compound & symmetry & system & theory & remark & result & measured \\
\hline
TiZr3O8 & P2/m & - & PBE & doubtful: it includes the strain energy of another functional's geometry & ΔE$_f$ -3.28 eV/atom & - \\
Mo$_2$RuCu & #99 & - & PBEsol & without LO-TO splitting & highest optical phonon frequency at Γ 231 1/cm & - \\
Ca$_2$SnS$_4$ & #40 & in the unit cell of Sr$_2$SnS$_4$ & PBE & - & calculated smallest direct gap 2.356 eV & - \\
tetramanganese nitride & #221 & (111) plane strained biaxially by -2.4% & PBEsol & - & cell parameter a 3.650 angstrom; volumetric mass density 7.993 g cm⁻³; mean NN distance 1.969 angstrom; shortest bond length from Mn to its first coordination sphere 1.825 angstrom; distance from Mn to its farthest first-shell neighbor 2.618 angstrom; ε$_{zz}$ (z normal to the (111) plane) 1.869 % & unstrained Mn4N (Pm-3m): density 6.789 g/cm³ (X-ray density); unstrained Mn4N (ε, cubic perovskite type, Pm-3m): a = 3.872 Å (293 K, X-ray diffraction) \\